We ran PBEsol on Ca4AsP11 [P1] (remark: without LO-TO splitting) and found that its highest-frequency Γ mode without LO–TO splitting is 454 cm-1.